Calculated properties

crystal & case & theory & remark & dielectric constant κ normal to the layers, averaged over the field range ±1 MV/cm & electric-field-induced polarisation along the stacking direction at 1 MV/cm [μC/cm2] & energy storage density at 1 MV/cm perpendicular to the layers [J/cm³] \\
\hline
a (100) superlattice of rutile TiO2 and GeO2 & 7 and 1 cation planes in turn, stress-free, space group P2/m, the ideal rutile cell's axes, single domain at 0 K and fixed strain & GGA-PBEsol & the same calculation in r2SCAN+rVV10 missed its lab check; undoped rutile TiO2 comes out much too soft & 96.1 & 8.42 & 4.18 \\